Calculations on a missing silicon atom in hafnium disilicide (Cmcm) with RPBE + transition-state theory with r2SCAN vibrations (remark: the same calculation in r2SCAN missed its lab check on diffusion in compounds) yield a log10 of the defect diffusion coefficient along the c axis in cm²/s at 300 °C of -5.6.
With HSE06//r2SCAN+rVV10, we obtain for the reaction HF(g) → HF(surface, split or whole) on fluorinated monoclinic ZrO2(001), with 7.5 bridging F per nm², after adsorbing 5.6 HF per nm² (1.07 nm² surface cell) (remark: not checked against measurements; a rebuilt layer, which a real surface needn't reach) an average reaction energy from zero to this coverage of -1.18 eV and a mean energy of reaction for raising the coverage from 3.7 per nm² to this value of -0.92 eV.
With r2SCAN+rVV10//rev-vdW-DF2, we obtain for Al(CH2CHCH2)(CH3)2 adsorbed on Al/Ir-terminated IrAl(110) (remark: the same calculation in rev-vdW-DF2 missed its lab check on binding energies; some starts fell apart, so it may be short-lived) a harmonic-oscillator adsorption free energy at 10 Pa, 200 °C of -1.66 eV, a harmonic-oscillator adsorption free energy at 10 Pa, 300 °C of -1.34 eV and a harmonic-oscillator adsorption free energy at 10 Pa, 400 °C of -1.02 eV.
With ωB97M-V//ωB97X-D3(BJ), we obtain for the gas-phase dissociation HfF(NMe2)2 → Hf(NMe2)2 + F (remark: not checked against measurements) a bond dissociation energy at 0 K of 6.65 eV.
Calculations on the surface reaction BO_ad → B_ad + O_ad on the Ni termination of δ-Ni2Si(100) (unit cell with b < a < c) with RPBE//rev-vdW-DF2 (remark: not checked against measurements) yield a reaction energy at infinite separation of the adsorbed species of 1.42 eV.
With ωB97X-D3(BJ), we obtain for the gas-phase protolysis Si(CH3)3(N(CH3)2) + HI → SiI(CH3)2(N(CH3)2) + CH4 a reacting Si-C bond length in reactant 1 of 1.87 Å, a Mayer bond order of the first reactant's reacting silicon–carbon bond of 1.13, a Si partial charge in the first reactant (Hirshfeld scheme) of 0.41 e, a bond distance d(H–I) (reactant 2, reacting bond) of 1.61 Å and a Mayer bond order of the second reactant's reacting hydrogen–iodine bond of 0.99.
With rev-vdW-DF2, we obtain for a substitutional Mg atom in the top layer of W(110) (remark: this method missed its lab check on pure metals) a formation energy of substitutional Mg on the W site (referenced to the elemental solids) of -0.26 eV and a segregation energy relative to the equivalent site 4.4 Å below the surface (negative if this site is favored) of -1.45 eV.
With r2SCAN + T-matrix and Boltzmann transport, we obtain for oxygen-site chlorine in β-gallium sesquioxide (threefold-coordinated O site with two octahedral Ga neighbors, charge state +1, free-carrier scattering neglected, defect concentration 1×10²⁰ cm⁻³, directionally averaged) (remark: this method missed its lab check on dopants that give free carriers; the defect's scattering is probably a little low) a lattice thermal conductivity at room temperature with defect scattering from force-constant changes only of 16.9 W m-1 K-1.
With ωB97X-D3(BJ), we obtain for gaseous WCl5(PMe3) (name: pentachloro(trimethylphosphine)tungsten) a maximum Cl-W-P angle of 170 degrees.
Calculations on gaseous InEtCl (name: chloro(ethyl)indium) with PBE0-D3(BJ)//ωB97X-D3(BJ) (remark: not checked against measurements) yield a vertical ionisation energy (VIE) of 7.72 eV, an adiabatic ionisation energy of 6.83 eV, an EA (vertical) of 1.52 eV, an adiabatic electron affinity (EA_a) of 1.92 eV and a VDE (anion) of 2.13 eV.
With harmonic transition-state theory on optB88-vdW//rev-vdW-DF2, we obtain for the reaction Ru(Me-amd)2(CO)2* → Ru(CH3NC(CH3)NCH2)(Me-amd)(CO)2* + H* on Ru(0001) precovered with 10.1 H per nm² (1.59 nm² cell, Me-amd: N,N'-dimethylacetamidinate) (remark: the same calculation in rev-vdW-DF2 missed its lab check on clean surfaces' barriers; the search may have missed a lower arrangement of the layer; may be too fast, as any rise to the separated fragments isn't counted) a 200 °C forward rate constant, log10(k/s⁻¹) of 4.1, a 300 °C forward rate constant, log10(k/s⁻¹) of 5.5 and a 400 °C forward rate constant, log10(k/s⁻¹) of 6.5.
With r2SCAN+rVV10, we obtain for the etch step (*Ge)(*Si)SiCl2 + Cl2(g) → (*Si)SiCl3 + *GeCl (Cl2 breaking the Si-Ge back bond; once the site has reacted with 1 Cl2; Ge in place of one of the site's Si neighbours) on Si(100)-(2×1), with one Cl on each dimer atom (1.18 nm² cell) (remark: this method missed its lab check on barriers; a lower path may exist; includes the strain of a crowded layer) an E(TS) − E(adsorbed state) of 0.51 eV, an ETS relative to the separated reactants of 0.35 eV, a reverse activation energy of 2.81 eV and a highest overall barrier between any state and a later state on the energy profile of 0.51 eV.
With DFT-HSE06, we obtain for Co3HfB2 (P6/mmm) (r2SCAN-relaxed structure) (remark: the lattice has imaginary phonons at 295 K in one or more functionals) an average Fermi velocity of 6.76 ×10⁵ m/s.
With B2GP-PLYP-D3(BJ)//ωB97X-D3(BJ), we obtain for electron attachment to an isolated GeF2(OH) molecule with dissociation into neutral GeF2 and the OH⁻ anion (remark: not checked against measurements) a thermochemical threshold Eth(0 K) of 0.19 eV.
Calculations on non-polar orthorhombic (Pbcn) HfO2 with Ti on 6.25% of the cation sites (stress-free, one quasi-random Hf30Ti2O64 cell) with DFT-PBEsol (remark: not checked against measurements) yield an energy relative to the polar orthorhombic Pca2_1 phase of 43.7 meV per formula unit.
With DFT-r2SCAN, we obtain for an O atom (bonded to 1 In, 1 Ga and 2 Zn; 3.06 Å from the defect) at interstitial H (charge -1; as H on metal; nearest metals Zn at 1.6 Å, Ga at 1.8 Å, Zn at 2.8 Å, Zn at 2.9 Å and Ga at 2.9 Å) in a-InGaZnO (In:Ga:Zn = 1:3:2) (remark: such values missed their lab check; a learned potential made the glass; usually not the lowest form at this charge) a C_Q(¹⁷O) of -1.56 MHz and a ηQ of 0.24.